1. Cd4ZnSTe4 (space group Imm2): DFT-PBEsol formation energy per atom -0.4 eV/atom
2. BaIn (space group Cmcm): PET-MAD-S 1.6 (machine-learned potential) formation energy per atom -0.6 eV/atom
3. SrEu3Mg4Bi8 (space group Amm2): DFT-HSE06 formation energy per atom -0.7 eV/atom
4. InPd2SnBi (space group C2/m): optB88-vdW formation energy per atom -0.3 eV/atom